First-principles data

Task: estimate the PBEsol result for Nb₅Fe (No. 123).
Answer: calculated band gap 0.00 eV